Simulation summary

[ωB97X-D3(BJ)] gaseous Ru(O)H2, name: dihydridooxoruthenium: ω_1 (harmonic, 6 modes in ascending order) = 592 cm⁻¹, ω_2 (harmonic, 6 modes in ascending order) = 618 cm⁻¹, ω_3 (harmonic, 6 modes in ascending order) = 712 cm⁻¹, ω_4 (harmonic, 6 modes in ascending order) = 1029 cm⁻¹, ω_5 (harmonic, 6 modes in ascending order) = 2152 cm⁻¹, ω_6 (harmonic, 6 modes in ascending order) = 2204 cm⁻¹
[HSE06 at r²SCAN's lattice] alpha-GaN, F–H complex (F_N–H_i), charge +1, C1 symmetry, local vibrational mode: the 3rd highest of 4: harmonic mode frequency ω (72-site supercell, Brillouin zone sampled at one point) = 822 cm⁻¹
[rev-vdW-DF2] β-Si3N4(0001) covered with NH2 (6.0 nm⁻²) and NH (6.0 nm⁻²), band of the rock of NH2 bonded to Si (mixed with the Si-N stretch of NH2 bonded to Si; motion of the slab's own bonds; the higher in wavenumber of 2 such; 6 modes per cell) at the reacting site after the step N-MoF5* + NH3 → N-MoF4(NH2)* + HF (earlier: MoF6 binds at N-H and loses F as HF; one surface proton had also moved), supercell cross-section 1.5 nm² (remark: such values missed their lab check in r2SCAN+rVV10; the product may have lower forms; less sure, as it couples to atoms that were held): intensity-weighted harmonic frequency ΣI_iω_i/ΣI_i = 856 cm⁻¹
[r²SCAN+rVV10] otherwise H-covered Si(001)-2×1, band of the bend of SiH bonded to B and two Si (mixed with the rock of BH2 bonded to Ge and Si; one mode per cell) at the reacting site after the step BH3(g) → BH2* + H* (at the two atoms of one dimer (bare Si and bare Ge)), 2.4 nm² cell (remark: the product may have lower forms): harmonic vibrational frequency = 633 cm⁻¹, harmonic frequency of the deuterated isotopologue (D replacing H) = 490 cm⁻¹
[RPBE at r²SCAN's lattice] α-Al2O3, Mg–H complex (Mg_Al–H_i), charge 0, C1 symmetry, local vibrational mode: the highest of 3, mainly a stretch of O-H (remark: rough, as the stretch pulls hard on its neighbours): harmonic frequency = 2973 cm⁻¹
[RPBE at r²SCAN's lattice] zinc blende GaAs (F-43m, cubic), B–vacancy complex (BGa–VGa), charge -3, Cs symmetry, local vibrational mode: the 3rd highest of 3: harmonic mode frequency ω (64-site supercell, Brillouin zone sampled at one point) = 459 cm⁻¹
[ωB97X-D3(BJ)] gaseous V(O)H2, name: dihydridooxovanadium: ω_1 (harmonic, 6 modes in ascending order) = 495 cm⁻¹, ω_2 (harmonic, 6 modes in ascending order) = 519 cm⁻¹, ω_3 (harmonic, 6 modes in ascending order) = 625 cm⁻¹, ω_4 (harmonic, 6 modes in ascending order) = 1167 cm⁻¹, ω_5 (harmonic, 6 modes in ascending order) = 1793 cm⁻¹, ω_6 (harmonic, 6 modes in ascending order) = 1848 cm⁻¹
[r²SCAN+rVV10] otherwise hydrogen-terminated 4H-SiC(11-20) surface, band of the bend of SiH bonded to three C (the highest in wavenumber of 3 such; one mode per cell) at the reacting site after the step SiH4(g) → SiH3* + H* (at two bonded surface atoms (bare Si and bare C)), supercell cross-section 1.1 nm² (remark: the product may have lower forms): harmonic vibrational frequency = 911 cm⁻¹
[rev-vdW-DF2] clean Si0.75Ge0.25(001)-2×1, band of the bend of SiH bonded to Ge and two Si (2 modes per cell) at the reacting site after the step SiH2Cl2(g) → SiHCl2* + H* (at the two atoms of one dimer (bare Si and bare Si)), supercell cross-section 2.4 nm² (remark: the product may have lower forms): intensity-weighted harmonic frequency ΣI_iω_i/ΣI_i = 586 cm⁻¹
[rev-vdW-DF2] (101) surface of α-cristobalite SiO2 with 4.9 Q³ silanols/nm², band of the Si-O stretch of O bonded to Mo and Si (one mode per cell) at the reacting site after the step O-H* + Mo(NtBu)2(NMe2)2 → O-Mo(NtBu)2(NMe2)* + HNMe2, supercell cross-section 1.6 nm² (remark: such values missed their lab check in r2SCAN+rVV10; the product may have lower forms): harmonic vibrational frequency = 1042 cm⁻¹
[PBEsol at r²SCAN's lattice] beta-Ga2O3 (C2/m), F on O's site next to interstitial H, charge 0, at a 3-fold site of O, C1 symmetry, local vibrational mode: the 2nd highest of 3, mainly a stretch of Ga-H: harmonic frequency = 1255 cm⁻¹
[r²SCAN+rVV10] hexagonal La2O3(0001) hydroxylated to 10.0 OH groups per nm², band of the bend of OH bonded to three La (mixed with the skeletal bend at OH bonded to three La; antisymmetric La-O stretch of OH bonded to three La; the 6th highest in wavenumber of 6 such; 10 modes per cell), supercell cross-section 1.2 nm² (remark: such values missed their lab check in r2SCAN+rVV10; one of several forms of this termination; less sure, as it couples to atoms that were held): intensity-weighted harmonic frequency ΣI_iω_i/ΣI_i = 397 cm⁻¹, harmonic frequency of the deuterated isotopologue (D replacing H) = 323 cm⁻¹
[RPBE at r²SCAN's lattice] monoclinic HfO2 (P21/c, monoclinic), vacancy–H complex (V_O–H_i), charge -2, at a 4-fold site of O, C1 symmetry, local vibrational mode: the 2nd highest of 3: harmonic frequency = 1207 cm⁻¹
[RPBE at r²SCAN's lattice] C-type Y2O3, Al–Si complex (AlY–SiY), charge -1, C1 symmetry, local vibrational mode: the 2nd highest of 5 found about its light atoms (remark: its lab check passed, but had no case like this; the structure may be metastable in r2SCAN): harmonic frequency = 658 cm⁻¹
[DFT (PBEsol)] AlN(0001), with OH on three in four of the top Al atoms and H2O on the rest, band of the rock of OH2 bonded to Al (3 modes per cell), 1.0 nm² cell (remark: the slab has an unscreened polarization field): intensity-weighted harmonic frequency ΣI_iω_i/ΣI_i = 1183 cm⁻¹
[ωB97X-D3(BJ)] gaseous PbOF⁻, singlet, anion of: fluorooxolead: ω_1 (harmonic, 3 modes in ascending order) = 180 cm⁻¹, ω_2 (harmonic, 3 modes in ascending order) = 388 cm⁻¹, ω_3 (harmonic, 3 modes in ascending order) = 722 cm⁻¹